First-principles data

PBEsol+DMFT gives Al3 Mo2 Ru1 (space group No. 194) a largest local d moment surviving at long times in the paramagnet of 0.098 μ_B, a maximum instantaneous local moment of a d shell of 1.792 μ_B and a quasiparticle mass enhancement factor m*/m_b of 1.116. r²SCAN predicts that TiRuPdPt (space group Pmmm) has a theoretical density of 12.90 g/cm3, a mean distance to the closest neighbouring atom of 2.698 Å, a lattice parameter a of 3.797 Å, a unit-cell parameter b of 3.834 Å, a lattice constant c of 3.982 Å and a Pd-site bond length averaged over the 12 nearest neighbours of 2.738 Å. HSE12 gives Ga1 Pt2 Sc1 (space group No. 123) (remark: without LO-TO splitting) a highest-frequency Γ mode without LO–TO splitting of 311 cm^-1. HISS gives P1 Pd1 Y1 (space group No. 194) (+3% biaxial strain in the (0001) plane) a lowest ω_opt(Γ) (< 0 if imaginary) of -34.53 cm^-1. r²SCAN gives Al5P2AsN2 (space group I-4m2) (at 3 GPa) a mean atomic volume of 16 Å³ per atom. HSE gives Cu2 Mg1 Sc1 (space group No. 194) (remark: doubtful: it includes the strain energy of another functional's geometry) a ΔH_f of -0.2 eV/atom. r²SCAN predicts that Co1 Lu6 O12 (space group No. 148) has a net magnetic moment μ of 0.2 Bohr magnetons per atom. r²SCAN+rVV10 gives Cd1 In2 P4 Si1 (space group No. 121) a hole effective mass (harmonic mean over directions) of 0.355 mₑ.